Q: What does PBEsol ΔSCF on r2SCAN geometries give for the N_{O}-N_{O} complex in monoclinic Ga2O3 (charge +2, on the O site with 3 Ga at 1.84 to 1.94 Å, atom: O with 4 Ga at 1.91 to 2.07 Å, 3.2 Å from the defect) (remark: such values missed their lab check)?
A: The O 1s BE shift referenced to the same crystallographic site in the pristine host is 0.84 eV and the O 1s core-level shift with respect to the site-averaged pristine bulk value is 0.96 eV.

Task: estimate the r2SCAN ΔSCF result for an O atom (of a hydroxyl; neighbours Ga at 1.87 Å (which has 5 O), In at 2.18 Å (6 O); H at 0.984 Å; 0.98 Å from the defect) at interstitial H (charge +1; as a hydroxyl; nearest metals Ga at 2.5 Å, Ga at 2.6 Å, In at 2.7 Å, Ga at 2.7 Å and In at 2.9 Å) in indium gallium oxide (amorphous, 1 In per 2 Ga) (remark: a learned potential made the glass; includes a lasting rearrangement of the glass; without the cell's charged background, about 0.2 eV higher per unit of positive charge).
Answer: ΔEB(O 1s) with respect to the pristine-film O average 1.12 eV

Q: What does r2SCAN ΔSCF give for the H_{i}-C_{O} complex in α-Al2O3 (charge -1, atom: O with 4 Al at 1.80 to 2.08 Å, 2.6 Å from the defect) (remark: such values missed their lab check)?
A: The ΔBE(O 1s) vs. defect-free bulk is -0.87 eV, the initial-state term of ΔEB(O 1s) (defective minus perfect crystal) is -0.79 eV and the final-state relaxation contribution to the O 1s BE shift from the perfect-lattice value is -0.08 eV.

Q: What does r2SCAN ΔSCF give for Sr on Zr's site in monoclinic ZrO2 in P21/c (charge -2, atom: O with 2 Zr at 1.95 to 2.06 Å and 1 Sr at 2.30 Å, 2.3 Å from the defect) (remark: such values missed their lab check)?
A: The O 1s BE shift referenced to the same crystallographic site in the pristine host is -0.88 eV, the O 1s core-level shift with respect to the site-averaged pristine bulk value is -1.10 eV, the initial-state term of ΔEB(O 1s) (defective minus perfect crystal, same site) is -0.93 eV and the ΔEB(O 1s) due to final-state effects (vs. the same site in the pristine host) is 0.05 eV.

Q: What does RPBE ΔSCF on r2SCAN+rVV10 geometries give for an O atom (in CO; bonded to C) of reacted Fe(CO)5 (split into C4FeO4 (on Cu) and CO (on Cu)) on bare Cu(111) (coverage 1.14 per nm²) (remark: not checked against measurements; other products may be lower)?
A: The shift in oxygen 1s binding energy, referred to the vacuum level by adding the adsorbate-free surface's work function, from the average for nonequivalent C-bonded O atoms in Fe(CO)5 vapor is -3.88 eV.

Task: estimate the HSE06 ΔSCF on r2SCAN geometries result for an O atom (neighbours Ga at 1.83 Å (which has 4 O), Ga at 1.93 Å (5 O), Zn at 2.04 Å (4 O)) in amorphous InGaZnO4 (cooled at 3 K/ps) (defect-free, quenched sample 4) (remark: not checked against measurements; a learned potential made the glass).
Answer: ΔEB(O 1s) with respect to the pristine-film O average -0.27 eV

Q: What does LAK ΔSCF on r2SCAN geometries give for an O atom (neighbours Ga at 1.83 Å (which has 5 O), Ga at 1.89 Å (4 O), Ga at 1.99 Å (6 O)) in indium gallium oxide (amorphous, 1 In per 5 Ga) (defect-free, quenched sample 2) (remark: not checked against measurements; a learned potential made the glass)?
A: The ΔEB(O 1s) with respect to the pristine-film O average is -0.34 eV.

Task: estimate the r2SCAN ΔSCF result for an O atom (of a hydroxyl; neighbours In at 2.20 Å (which has 6 O), In at 2.27 Å (6 O), In at 2.37 Å (5 O); H at 0.977 Å; 0.98 Å from the defect) at interstitial H (charge +1; as a hydroxyl; nearest metals In at 2.5 Å, In at 2.7 Å, In at 2.7 Å, In at 2.9 Å and In at 3.2 Å) in indium gallium oxide (amorphous, 3 In per 1 Ga) (remark: a learned potential made the glass; without the cell's charged background, about 0.2 eV higher per unit of positive charge).
Answer: ΔEB(O 1s) with respect to the pristine-film O average 1.74 eV

Task: estimate the r2SCAN ΔSCF on HSE06 geometries result for an O atom (bonded to 2 Si at 1.62 Å with an angle of 171°; 2.2 Å from the defect's centre; 2.0 Å into the amorphous SiO2 from the interface) at an O vacancy (charge 0; 1.4 Å into the amorphous SiO2 from the interface) in a stack of SiO2/Si(001) stack (structure 2) (remark: atoms' shifts narrowly missed their lab check; one small model of the interface).
Answer: ΔBE(O 1s) vs. the interior mean of defect-free amorphous SiO2 -0.41 eV

Q: What does HSE06 ΔSCF on r2SCAN geometries give for an O atom (neighbours In at 2.04 Å (which has 5 O), In at 2.07 Å (5 O), In at 2.16 Å (5 O); 2.89 Å from the defect) at an O vacancy (charge 0; the missing O was bonded to 4 In; nearest metals In at 1.6 Å, In at 2.1 Å, In at 2.1 Å and In at 2.7 Å) in In2O3 in the amorphous state (remark: not checked against measurements; a learned potential made the glass; it may ionize in a larger cell)?
A: The ΔEB(O 1s) with respect to the pristine-film O average is 0.29 eV.

Q: What does PBEsol ΔSCF on r2SCAN geometries give for Si_{Y} in C-type Y2O3 (charge -1, on the Y site with 6 O at 2.25 to 2.33 Å, atom: O with 1 Si at 1.70 Å and 3 Y at 2.40 to 2.47 Å, 1.7 Å from the defect) (remark: such values missed their lab check)?
A: The ΔBE(O 1s) vs. defect-free bulk is 0.66 eV.

Q: What does HSE06 ΔSCF on r2SCAN geometries give for Si_{Hf} in hafnon (HfSiO4) (charge -2, atom: O with 1 Si at 1.59 Å and 1 Hf at 2.06 Å, 2.6 Å from the defect) (remark: such values missed their lab check)?
A: The ΔBE(O 1s) vs. defect-free bulk is -1.88 eV.

Task: estimate the LAK ΔSCF on r2SCAN geometries result for an O atom (neighbours Zn at 1.93 Å (which has 4 O), Zn at 1.94 Å (5 O), Zn at 1.94 Å (4 O), Zn at 2.10 Å (5 O)) in amorphous 5:1:6 indium-gallium-zinc oxide (defect-free, quenched sample 1) (remark: not checked against measurements; a learned potential made the glass).
Answer: ΔEB(O 1s) with respect to the pristine-film O average -0.05 eV

Q: What does r2SCAN ΔSCF on HSE06 geometries give for an O atom (bonded to 4 Hf at 2.17 to 2.25 Å; 4.8 Å into the amorphous HfO2 from the interface) in a stack of HfO2 on GaAs(110) (remark: atoms' shifts narrowly missed their lab check; one small model of the interface)?
A: The O 1s XPS peak shift towards higher binding energy from the average position inside the amorphous HfO2 is 0.12 eV.

Task: estimate the HSE06 ΔSCF on r2SCAN+rVV10 geometries result for an O atom (in a molecule with no bond to the surface; bonded to S; one of 2 alike) of intact adsorbed MeSO3H on CH3-functionalized a-SiO2 with 4.1 Si-CH3 sites per nm² (coverage 0.69 per nm²) (remark: not checked against measurements; one small patch, and a learned potential made the glass).
Answer: O 1s CLS w.r.t. the S-bound O site of gas-phase MsOH -1.72 eV

Task: estimate the r2SCAN ΔSCF on HSE06 geometries result for an O atom (bonded to 2 Si at 1.62 to 1.64 Å with an angle of 140°; 3.3 Å from the defect's centre; 0.6 Å into the amorphous SiO2 from the Si/SiO2 interface at the channel's lower face) at a Si dangling bond (backed by three Si, a centre of the Pb family) (charge +1; 1.2 Å into the Si from the Si/SiO2 interface at the channel's lower face) in a stack of HfO2/SiO2 on Si(110) (remark: atoms' shifts narrowly missed their lab check; one small model of the interface; a final state kept from drawing electrons into an empty level).
Answer: O 1s XPS chemical shift from the mean line inside the amorphous SiO2 on the top face of the channel in the defect-free stack -0.43 eV